Simulation summary

Q: What does PW91 give for ferroelectric LiNbO3 (R3c)?
A: The total energy with respect to the R-3c structure is -25.82 meV atom⁻¹.